Computed values

formula; space group; system; method; remark; κph (T = 300 K, n_def = 1 × 10²¹ cm⁻³) [W/(m·K)]
4H-SiC; P63mc; Er on C's site, 4H polytype, quasi-cubic (k) C site, charge +3, Er relaxed off the site, like an interstitial beside a vacancy, no free-carrier scattering, averaged over directions; PBEsol (partly with r2SCAN force constants) + T-matrix and Boltzmann transport; "the same calculation in r2SCAN missed its lab check on dopants that give free carriers; the defect's scattering is probably a little low; rough, as it's largely extrapolated to long waves; from a small supercell, whose images affect the defect strongly; sensitive to a small gap between the defect's levels"; 24.8